Calculated properties

Q: What does DFT (r2SCAN) give for YAgSi in Pnma?
A: The interband ε2 (3 eV) is 13 and the interband ε2 (5 eV) is 7.7.